According to r²SCAN with semicore states, a Zn atom (bonded to 4 O at 1.88 to 2.04 Å) in amorphous indium gallium zinc oxide with an atomic ratio of In:Ga:Zn = 4:1:1 (quenched sample no. 7, free of defects) (remark: such values missed their lab check; a learned potential made the glass) has a C_Q (e²qQ/h) of ⁶⁷Zn of 27.2 MHz.

According to HSE06 ΔSCF, a Si atom (bonded to 1 O at 1.68 Å and 3 Si at 2.33 to 2.44 Å; bonded to the added O; 0.9 Å into the Si from the interface) at a Si dangling bond (backed by three Si, a model of the Pb1 centre) with added O (charge +1; 0.5 Å into the Si from the interface) in a stack of Si$_4$O$_5$N$_2$ layer on the (001) surface of silicon (remark: atoms' shifts narrowly missed their lab check; one small model of the interface; the frozen core made Si's shifts 12% too large in test molecules) has a change in the same atom's Si 2p binding energy on introducing the defect of 1.59 eV.